Computed values

| compound | system | functional | remark | oxygen-17 quadrupolar coupling C_Q [MHz] |
|---|---|---|---|---|
| amorphous InGaZnO4 of low density (4.75 g/cm³) | O atom (bonded to 1 In, 1 Ga and 1 Zn; 2.71 Å from the defect) at interstitial H (charge -1; as H on metal; nearest metals Ga at 1.6 Å, Ga at 2.0 Å, Ga at 2.8 Å, Zn at 3.3 Å and In at 3.4 Å) | LAK on r2SCAN geometries | such values missed their lab check; a learned potential made the glass; usually not the lowest form at this charge | 5.77 |